| crystal | space group | system | theory | remark | result |
|---|---|---|---|---|---|
| cubic platinum dialuminide | Fm-3m, no. 225 | freestanding 1.46-nm-thick (110)-oriented thin film, 7-monolayer film, J ∥ [1-10], 300 K | DFT (r2SCAN) | not checked against measurements | ballistic conductance per unit width G/W 13.0 G₀/nm; specific ballistic conductance Gb/A 0.692 ×10¹⁵ S/m²; ballistic conductance per unit area normalised by its bulk value 0.777; conductivity ratio σ/σ_bulk assuming equal, constant relaxation times 0.593 |
| pristine (110) surface of rutile TiO2 | - | ordered monolayer of the thiol C12H10S (R-SH → RS* + H*, R = biphenyl-4-yl, H* on a surface anion), coverage 3.49 molecules nm⁻², 2 per surface cell | BEEF-vdW on rev-vdW-DF2 geometries | not checked against measurements; sensitive to the slab's thickness | reaction energy per molecule relative to the uncoated surface and gas-phase molecules (negative = favorable) -0.70 eV |